Calculations on Si-site Ni (NiSi) in 4H-SiC (P6_3mc) (hexagonal Si position in the 4H lattice, charge q = -1, 3 unpaired e⁻) with PBEsol (partly with r²SCAN force constants) + T-matrix (remark: not checked against measurements; the defect's scattering is probably a little low; a weak resonance can come from the cell's size; leaves out scattering by the defect's spin or reorientation; from a small supercell, whose images affect the defect strongly) yield a resonant phonon-scattering frequency of 5.6 THz.
With r²SCAN + T-matrix, we obtain for Mo on C's site in C (Fd-3m) (charge +1, 1 unpaired electron) (remark: not checked against measurements; leaves out scattering by the defect's spin or reorientation; rough, as its electronic state depends on the k-points) a resonant phonon-scattering frequency of 3.9 THz.